Calculated properties

r²SCAN predicts that an H atom (neighbours Zn at 1.65 Å (which has 3 O), In at 1.82 Å (5 O); nearest O at 2.60 and 2.73 Å) at an O vacancy holding one H (charge -1; as H on metal; the missing O was bonded to 1 In, 1 Ga and 2 Zn; nearest metals In at 1.8 Å, Zn at 2.0 Å, Zn at 2.3 Å, Ga at 2.7 Å and Ga at 3.5 Å) in a-InGaZnO (In:Ga:Zn = 2:1:1) (remark: such values missed their lab check, which had only other elements; a learned potential made the glass; it may ionize in a larger cell; metals trap two of the electrons, and in HSE06 such forms are almost never as stable as charge +1) has a quadrupole coupling C_Q of ²H of 0.093 MHz and a field-gradient asymmetry η of 0.01. HSE06 gives a hydrogen interstitial defect (H<sub>i</sub>) in wurtzite BeO [No. 186] (minimum-energy configuration at every charge state) (remark: not checked against measurements) a change in formation energy at a hydrostatic volume change of -1.5% (charge -1, Fermi level at the valence band top) of 143 meV, a change in formation energy at a hydrostatic volume change of +1.5% (charge -1, Fermi level at the valence band top) of -141 meV, a change in formation energy at -2% biaxial strain in the (001) plane (charge -1, Fermi level at the valence band top) of 199 meV, a change in formation energy at +2% biaxial strain in the (001) plane (charge -1, Fermi level at the valence band top) of -342 meV, a change in formation energy at -1% strain under uniaxial stress along [100] (charge -1, Fermi level at the valence band top) of 45 meV and a change in formation energy at +1% strain under uniaxial stress along [100] (charge -1, Fermi level at the valence band top) of -64 meV. detailed balance with unit sticking on rev-vdW-DF2 predicts that H<sub>2</sub>O on Si-terminated Mo<sub>5</sub>Si<sub>3</sub>(110) (remark: this method missed its lab check on binding energies) has a log10 of the desorption rate constant in s⁻¹ (200 °C) of 11.1, a log10 of the desorption rate constant in s⁻¹ (300 °C) of 11.7 and a log10 of the desorption rate constant in s⁻¹ (400 °C) of 12.2. HSE06 predicts that a •C≡Si_3 centre near the polar-face 4H-SiC/SiO<sub>2</sub> interface (0.8 Å into the 4H-SiC from interface 2, the C face, (000-1), of 4H-SiC against SiO2, total charge +1, reaction: among the atoms of C-H + H in a bond of the channel, a step that breaks C-H and Si-H and forms C-H and C-Si) (remark: one path at one site in one model; the reactants have a lower arrangement; this method missed its lab check) has an energy of the initial state relative to the neutral dangling bond alone, H2 in the gas and a hole at the valence edge of 4H-SiC of -1.69 eV. rev-vdW-DF2 predicts that W((CH3)3CN)2 adsorbed on Si-terminated tetragonal WSi2(112) has a net Bader charge on the adsorbate of -1.20 e, a work function change on adsorption (one adsorbate per 1.66 nm²) of -0.84 eV and a highest harmonic wavenumber of the adsorbate of 3033 cm-1. HISS predicts that a zinc-on-gallium antisite (Zn<sub>Ga</sub>) in InGaZnO<sub>4</sub> [No. 10] (cation-ordered structure, total magnetic moment 1 μB for q = 0 and 0 μB for q = -1) (remark: such values missed their lab check) has a vertical emission energy if radiative (electron capture at charge 0) of 1.59 eV, a vertical photoionization energy (electron release from charge -1) of 3.95 eV, a vertical emission energy if radiative (hole capture at charge -1) of 0.09 eV and a vertical photoionization energy (hole release from charge 0) of 2.45 eV. RPBE//rev-vdW-DF2 gives the reaction TaCpN* → TaN* + (Cp)* on N-terminated ε-TaN(10-11) an activation barrier from the adsorbed reactant of 2.93 eV. HSE06 predicts that V_O with 2 added H near the a-Al<sub>2</sub>O<sub>3</sub>/a-SiO<sub>2</sub> interface (a-Al<sub>2</sub>O<sub>3</sub> side of interface 1, d = 2.1 Å) (remark: one site in one model) has a net spin moment (charge state +1) of 1 μB and a largest Hirshfeld spin of one atom, on Al (charge state +1) of 0.31 μB. TASK on r²SCAN geometries predicts that phosphorus-doped germanium (Fd-3m) with a substitutional dopant concentration of 3.4×10²⁰ cm⁻³ (0.781 at.%) (periodically doped with neutral impurities, r2SCAN cell parameters from before doping, excluding SOC, CB edge read at the L point) (remark: not checked against measurements) has a Fermi level above the conduction band edge (undoped host with as many electrons in rigid bands) of 0.275 eV and a density of states at the Fermi level (undoped host with as many electrons in rigid bands) of 2e+21 per eV per cm³. B2GP-PLYP-D3(BJ)//ωB97X-D3(BJ) predicts that electron-impact ion-pair formation from gas-phase Mo(CO)₅(N₂) producing Mo(CO)₄(N₂)⁻ and CO⁺ (remark: not checked against measurements) has a thermochemical threshold energy at 0 K of 13.95 eV. ωB97X-D3(BJ) predicts that gaseous SiFClBrI⁺ (doublet, cation of: bromochlorofluoroiodosilane) has a Br-Si-I angle of 86 degrees, a Cl-Si-F angle of 114 degrees, a Cl-Si-I angle of 114 degrees and a F-Si-I angle of 109 degrees. a collision-limit estimate on ωB97M(2)//PBE0-D3(BJ) predicts that the gas-phase reaction Al(NiPr2)3 → Al(NiPr2)2 + NiPr2 (remark: not checked against measurements) has a log10 of an upper bound on the high-pressure rate constant in s⁻¹ (200 °C) of -18.6, a log10 of an upper bound on the high-pressure rate constant in s⁻¹ (300 °C) of -11.6 and a log10 of an upper bound on the high-pressure rate constant in s⁻¹ (400 °C) of -6.7. vdW-DF2 gives BF3 adsorbed on Ru(0001), with a full layer of H in fcc hollows (coverage 0.99 per nm², intact) (remark: not checked against measurements) an adsorption energy (negative if bound) of -0.20 eV. scalar-relativistic r²SCAN gives an isolated pair of neutral Ti and In atoms (lowest electronic state found, spin-unrestricted) a net number of unpaired spins (1.3 Å apart) of 5, a net number of unpaired spins (1.4 Å apart) of 5, a net number of unpaired spins (1.5 Å apart) of 5, a net number of unpaired spins (1.6 Å apart) of 3, a net number of unpaired spins (2 Å apart) of 5 and a net number of unpaired spins (2.2 Å apart) of 5. rev-vdW-DF2//r²SCAN+rVV10 predicts that Si<sub>2</sub>H<sub>6</sub> adsorbed on silanol-terminated α-cristobalite SiO<sub>2</sub>(101), 4.9 single (non-geminal) silanols per nm² (molecular adsorption, coverage 0.61 nm⁻²) (remark: the same calculation in r2SCAN+rVV10 missed its lab check) has an adsorption energy (negative if bound) of -0.31 eV. r²SCAN-D4//ωB97X-D3(BJ) gives the gas-phase dissociation Ru(C2Me2)(CO)4 → Ru(CO)4 + MeC≡CMe (C2Me2: 2-butyne) (remark: not checked against measurements) a bond dissociation energy at 0 K of 1.13 eV. r²SCAN+rVV10//rev-vdW-DF2 gives an adlayer of SiH on Mo/Si-terminated tetragonal MoSi2(110) (1.25 nm² cell) (remark: not checked against measurements) a mean formation energy per adsorbate (0.8 per nm², against SiH4(g) and H2(g)) of -0.79 eV, a mean formation energy per adsorbate (2.4 per nm², against SiH4(g) and H2(g)) of -0.65 eV, a mean formation energy per adsorbate (5.6 per nm², against SiH4(g) and H2(g)) of -0.63 eV, a mean formation energy per adsorbate (8.0 per nm², against SiH4(g) and H2(g)) of -0.61 eV, a mean formation energy per adsorbate (12.0 per nm², against SiH4(g) and H2(g)) of -0.50 eV and a mean formation energy per adsorbate (12.8 per nm², against SiH4(g) and H2(g)) of -0.40 eV. r²SCAN+rVV10 predicts that the reaction PH3(g) → PH2* + H* (dissociative adsorption) at two neighbouring rebonded atoms at a step's foot (bare Si and bare Si) on clean Si(001)-2×1 with rebonded SB steps (4.73 nm² cell) (remark: this method missed its lab check on barriers; other bonds change too; the steps were kept buckled, though a level form with spins is lower in some methods) has an activation barrier (from the adsorbed state) of 0.21 eV and a transition-state energy (relative to the separated reactants) of -1.14 eV. LC-ωPBE-D3(BJ)/SMD//B3LYP-D4 with no outer waters predicts that the aqueous reaction of the singlet octahedral complex [HfF<sub>3</sub>(OH)<sub>2</sub>(H<sub>2</sub>O)]⁻ to give the singlet trigonal-bipyramidal complex [HfF<sub>3</sub>(OH)<sub>2</sub>]⁻ (H₂O(l) used to balance the equation) (remark: not checked against measurements) has a standard Gibbs energy change at 25 °C of 13.7 kJ/mol. r²SCAN predicts that wurtzite Ga<sub>0.75</sub>Sc<sub>0.25</sub>N doped with 8.33% In on the cation sites (stress-free, single Ga<sub>32</sub>Sc<sub>12</sub>In<sub>4</sub>N<sub>48</sub> special quasirandom structure, lowest-barrier path found without constraints for polarization reversal in 48 formula units) (remark: not checked against measurements) has a switching barrier of 85.6 meV per formula unit. PBEsol (partly with r²SCAN force constants) + T-matrix and Boltzmann transport predicts that tantalum replacing silicon (Ta<sub>Si</sub>) in beta-Si<sub>3</sub>N<sub>4</sub> [No. 176] (q = +1, defect density 1×10²⁰ cm⁻³, without phonon-carrier scattering) (remark: the same calculation in r2SCAN missed its lab check on dopants that give free carriers; this method makes the pure crystal's conductivity far too high) has a mean phonon-defect scattering rate from the mass change alone (2 THz) of 8.1 ns⁻¹, a mean phonon-defect scattering rate from the mass change alone (3 THz) of 99 ns⁻¹, a mean phonon-defect scattering rate from the mass change alone (4 THz) of 400 ns⁻¹, a mean phonon-defect scattering rate from the mass change alone (6 THz) of 130 ns⁻¹, a mean phonon-defect scattering rate from the mass change alone (8 THz) of 79 ns⁻¹ and a mean phonon-defect scattering rate from the mass change alone (12 THz) of 66 ns⁻¹. ωB97M-V//ωB97X-D3(BJ) predicts that H loss from GaH<sub>2</sub>I⁺ to give GaHI⁺ in the gas phase (remark: not checked against measurements) has a dissociation energy at 0 K of 1.21 eV. transition-state theory on r²SCAN+rVV10 predicts that the reaction MoCl5 → MoCl4* + Cl* at a full inhibitor layer of 1-hexyne (bound by BuCCH → C6H9* + ½ H2; 5.9 per nm²) on clean Mo(110) surface (1.54 nm² periodic slab, gas held at 10 Pa) (remark: not checked against measurements; a structure isn't fully relaxed; from a constrained structure, not a true saddle; the top may be a constrained point on the way into the layer; with estimated vibrations) has a log10 of the reaction probability per collision (400 °C) of -21.2. RPBE//rev-vdW-DF2 gives the reaction Ti(N(CH3)2)3(NH3)(Cp)* → Ti(N(CH3)2)3(Cp)* + NH3* on N/Ti-terminated TiN(100) (remark: only an estimate, as no saddle converged) an activation barrier from the adsorbed reactant of 0.31 eV.